Task: estimate the r2SCAN result for Ba3In2 (#15).
Answer: average Bader volume per Ba atom 35.1 Å^3 and average Bader volume per In atom 52.6 Å^3